At the DFT-HSE06 level, the (001) surface of Mg5In6Al (Immm) (6.8 Å film) (remark: doubtful: it includes the strain energy of another functional's geometry) shows a surface formation energy of 0.6 J/m².
At the PET-OMat-S (machine-learned potential) level, the (010) surface of Y6GaTe5 (C2/m) (12.8 Å film) shows a surface formation energy of 0.5 J/m².
According to DFT-r2SCAN, the (110) surface of Sc2RhZn (P4/mmm) (4.6 Å film) has a surface formation energy of 1.4 J/m².
According to DFT-PBEsol, a rhombohedral ordered In₀.₅Al₀.₅P₀.₅Sb₀.₅(112̄0) slab (R3m) (8.4 Å thick film) has a surface formation energy of 0.4 J/m².
According to DFT (LDA), the (010) surface of Cd5S3SeTe (Imm2) (6.4 Å film) (remark: doubtful: it includes the strain energy of another functional's geometry) has a surface formation energy of 0.5 J/m².
At the rev-vdW-DF2 level, the (11-20) surface of CuIrS2 (R-3m) (7.1 Å film) (remark: doubtful: it includes the strain energy of another functional's geometry) shows a surface formation energy of 1.1 J/m².
According to PET-MAD-S 1.6 (machine-learned potential), a trigonal ordered Hf₀.₂₅Zr₀.₅Ti₀.₂₅N(112̄0) slab (P3m1) (6.2 Å thick film) has a surface formation energy of 2.6 J/m².
According to PET-OMat-S (machine-learned potential), the (100) surface of beta-PbO2 (P42/mnm) (10.0 Å film) has a surface formation energy of 0.7 J/m².
According to BEEF-vdW, a monoclinic Ga₂In₂La₃(010) slab (C2/m) (10.4 Å thick film) (remark: doubtful: it includes the strain energy of another functional's geometry) has a surface formation energy of 0.9 J/m².
According to DFT-HSE06, a tetragonal Pd₄LaGe₂(001) slab (P4₂/mnm) (5.9 Å thick film) (remark: doubtful: it includes the strain energy of another functional's geometry) has a surface formation energy of 1.3 J/m².
At the MACE-MPA-0 (machine-learned potential) level, a tetragonal TiTe₄(110) slab (P4/mcc) (9.1 Å thick film) shows a surface formation energy of 0.2 J/m².
According to MACE-MPA-0 (machine-learned potential), a monoclinic B₃PAsSb(010) slab (Cm) (6.8 Å thick film) has a surface formation energy of 0.8 J/m².
At the DFT-PBEsol level, the (010) surface of SrCoTeO5 (C2/c) (9.4 Å film) shows a surface formation energy of 1.4 J/m².
At the DFT (LDA) level, the (0001) surface of Ca4Zn2Al (R-3m) (8.4 Å film) (remark: doubtful: it includes the strain energy of another functional's geometry) shows a surface formation energy of 0.5 J/m².
According to PET-MAD-S 1.6 (machine-learned potential), a tetragonal SnRaLi₂Se₄(100) slab (I4̄2m) (7.1 Å thick film) has a surface formation energy of 0.4 J/m².
According to r2SCAN+rVV10, an orthorhombic V₃C₂(010) slab (Cmcm) (4.6 Å thick film) has a surface formation energy of 4.2 J/m².
At the DFT-r2SCAN level, an orthorhombic CoIr₃Si₂(110) slab (Pmc2₁) (10.4 Å thick film) (remark: doubtful: it includes the strain energy of another functional's geometry) shows a surface formation energy of 2.3 J/m².
According to HSE12, a tetragonal Ag₂Pd₅Zr(100) slab (I4/mmm) (10.1 Å thick film) (remark: doubtful: it includes the strain energy of another functional's geometry) has a surface formation energy of 1.4 J/m².
According to DFT-PBEsol, a monoclinic CuIrSrO₅(110) slab (C2/c) (10.1 Å thick film) (remark: doubtful) has a surface formation energy of 0.6 J/m².
At the DFT (LDA) level, an orthorhombic YGe₃(100) slab (Cmcm) (10.0 Å thick film) (remark: doubtful: it includes the strain energy of another functional's geometry) shows a surface formation energy of 1.4 J/m².
According to DFT-r2SCAN, the (101) surface of LaNi4Ge2 (I4/mcm) (10.5 Å film) has a surface formation energy of 1.5 J/m².
At the r2SCAN+SOC level, the (001) surface of BaMgAg (Pnma) (13.5 Å film) (remark: doubtful: it includes the strain energy of another functional's geometry) shows a surface formation energy of 0.6 J/m².
At the DFT-PBEsol level, a tetragonal AgCeAs₂(100) slab (P4/nmm) (6.1 Å thick film) shows a surface formation energy of 1.3 J/m².
According to DFT (LDA), a triclinic Au₃GeSb(010) slab (P1̄) (18.7 Å thick film) (remark: doubtful: it includes the strain energy of another functional's geometry) has a surface formation energy of 0.7 J/m².